Compound, Symmetry, System, Method, Young's modulus (at small strain) [GPa]
strontium fluoride, "Fm3̄m, No. 225", "CaF2 prototype, tensile axis ∥ [111], all other σ_ij = 0", r2SCAN meta-GGA, 86
SiC, F-43m, "in tension along [211], other stresses relaxed", r2SCAN meta-GGA, 492